r2SCAN predicts that the (010) face of K2Cd(SeO4)2·2H2O (P-1, triclinic) has an ionization energy of 7.27 eV.

r2SCAN+rVV10 predicts that the (0001) face of Sn6HfTe8 (R-3, rhombohedral) has an ionization energy of 5.24 eV.

r2SCAN predicts that the (20-1) surface of ZnSnO2 (C2/m) has an ionization energy of 5.46 eV.

r2SCAN predicts that the (010) face of Al2Mg2O5 (Ima2, orthorhombic) has an ionization energy of 6.45 eV.

r2SCAN+U predicts that the (101) face of V2Mg2CuO8 (P21/c, monoclinic) has an ionization energy of 7.46 eV.

r2SCAN+rVV10 predicts that the (100) face of anhydrous zinc sulfate (I-4, tetragonal) has an ionization energy of 8.74 eV.

r2SCAN+rVV10 gives the (001) surface of K2CrO4 (Pnma) (no spin) an ionization energy of 5.67 eV.

r2SCAN+rVV10 predicts that the (001) face of ZrPbO4 (I41/a, tetragonal) has an ionization energy of 7.50 eV.